Within hybrid DFT (HSE06), YRu$_{2}$Ge$_{2}$ (I4/mmm, no. 139) (keeping the CaRu$_{2}$Ge$_{2}$ lattice) is found to have an electronic density of states near the Fermi level (within about 0.2 eV) of 0.343 states/eV per atom.
CsRbTe$_{2}$ (Pmc2$_{1}$, no. 26) (under biaxial strain of -2% in the (001) plane) was studied in DD-r2SCANH, where its calculated band gap equals 2.24 eV.
SrZn3S4 (P4/mmm) was studied in DFT (r2SCAN), where its crystallographic density D$_{x}$ equals 4.346 g/cm3, its mean nearest-neighbour (NN) spacing equals 2.439 Å, its lattice parameter a equals 3.926 Å, its unit-cell edge length c equals 10.21 Å and its avg. NN distance at the Zn site (6 neighbors) equals 2.673 Å.
RbCdSbBr3Cl3 (P1, triclinic) was studied in DFT (r2SCAN), where its volume per atom equals 35.3 A^3/atom.
Within optB88-vdW, Lu$_{2}$S$_{2}$Te (Immm, no. 71) (keeping the Sc$_{2}$S$_{2}$Te lattice) is found to have a calculated lowest direct band-gap energy E$_{dir}$ of 1.726 eV.
Within DFT (r2SCAN), Y2RuNi (P4/mmm) is found to have a lattice parameter a of 3.401 Å, a unit-cell edge length c of 6.694 Å, a crystallographic density D$_{x}$ of 7.239 g/cm3, a mean nearest-neighbour (NN) spacing of 2.927 Å and an average bond length from Ru to its 8 closest atoms of 2.925 Å.
WTi$_{2}$ZrC$_{4}$ (R3m, no. 160) was studied in MACE-MPA-0 (machine-learned potential), where its G$_{VRH}$ equals 178.2 GPa, its E$_{Hill}$ equals 442.3 GPa, its second-order elastic constant C$_{11}$ equals 502.4 GPa, its second-order elastic constant C$_{12}$ equals 153.2 GPa, its second-order elastic constant C$_{13}$ equals 192.4 GPa and its second-order elastic constant C$_{33}$ equals 485.3 GPa.
Within DFT (LDA), Cs$_{2}$NaAlBrF$_{5}$ (I4mm, no. 107) is found to have a directional harmonic mean hole mass ⟨1/m$_{h}$*⟩⁻¹ of 0.831 mₑ.
Within TASK, RbCsMgBr4 (I4mm) (remark: doubtful) is found to have a directional harmonic mean hole mass ⟨1/m$_{h}$*⟩⁻¹ of 2.807 mₑ.
NaLi$_{2}$O$_{9}$ (Imm2, no. 44) was studied in DFT (PBEsol), where its volume per atom equals 10.5 A^3/atom.
Within DFT (PBEsol), CaNbB$_{4}$ (P6/mmm, no. 191) is found to have a volume per atom of 10.3 A^3/atom.
ZnAl$_{2}$GeN$_{4}$ (I$\bar{4}$2m, no. 121) was studied in vdW-DF2, where its volume per atom equals 11.8 A^3/atom.
Within DFT (r2SCAN), Ga$_{4}$AlP$_{3}$As$_{2}$ (R3m, no. 160) (under biaxial strain of +1.5% in the (10$\bar{1}$0) plane) is found to have an energy difference ΔE with respect to the unstrained lattice of 5.132 meV atom⁻¹ and a half-trace of the in-plane stress tensor (compression negative) of 2.526 GPa.
CuCdGaS$_{3}$ (Cm, no. 8) (under biaxial strain of -1.5% in the (001) plane) was studied in hybrid DFT (HSE06), where its calculated lowest direct band-gap energy E$_{dir}$ equals 1.458 eV, its energy difference ΔE with respect to the unstrained lattice equals 2.867 meV atom⁻¹ and its half-trace of the in-plane stress tensor (compression negative) equals -1.478 GPa.
Cd$_{3}$Mg$_{3}$S$_{5}$Te (P3m1, no. 156) was studied in DFT (r2SCAN), where its volume per atom equals 25.5 A^3/atom.
Within DFT (PBEsol), KMg$_{4}$As$_{3}$ (P4/mmm, no. 123) is found to have a directional harmonic mean hole mass ⟨1/m$_{h}$*⟩⁻¹ of 0.600 mₑ, a G$_{VRH}$ of 9.21 GPa, an E$_{Hill}$ of 24.87 GPa, a second-order elastic constant C$_{11}$ of 81.46 GPa and a second-order elastic constant C$_{12}$ of 12.74 GPa.